Computed values

## cubic In$_{2}$O$_{3}$ (space group Ia-3) in which I replaces 2.08% of the O atoms (9.5×10²⁰ cm⁻³), periodic dopants in the neutral charge state, lattice vectors of the r2SCAN-relaxed undoped host, spin-orbit effects omitted
HSE06 on r2SCAN geometries results
remark: not checked against measurements
cell volume times rms matrix element of the dopant potential between conduction states separated by 0.62 Å⁻¹ and lying 1.21 eV from the band edge: 35 eV Å³

## MgZnO$_{2}$ in space group Pmc2₁ doped to 1.3×10²¹ cm⁻³ with Zr on the Mg sublattice (6.25% of sites), ordered alloy, periodically repeated neutral dopants, lattice constants fixed at the undoped r2SCAN values, no SOC
r2SCAN results
remark: not checked against measurements
cell volume times rms matrix element of the dopant potential between conduction states separated by 0.74 Å⁻¹ and lying 1.26 eV from the band edge: 44 eV Å³

## cubic ZnS (F-43m) with Al/(Al+Zn) = 6.25% (1.6×10²¹ cm⁻³), periodic dopants in the neutral charge state, lattice vectors of the r2SCAN-relaxed undoped host, spin-orbit effects omitted
LAK on r2SCAN geometries results
remark: not checked against measurements
cell volume times rms matrix element of the dopant potential between conduction states separated by 1.17 Å⁻¹ and lying 1.21 eV from the band edge: 3 eV Å³

## R3m InGaZnO$_{4}$ with 11.1% of the In atoms replaced by Ce (1.4×10²¹ cm⁻³), host crystal with unmixed Ga and Zn layers at its undoped r2SCAN lattice constants, regularly spaced neutral dopants, without spin-orbit effects
r2SCAN results
remark: not checked against measurements; dopant states pin the Fermi level, so the carrier count is an estimate
cell volume times rms matrix element of the dopant potential between conduction states separated by 0.73 Å⁻¹ and lying 1.51 eV from the band edge: 31 eV Å³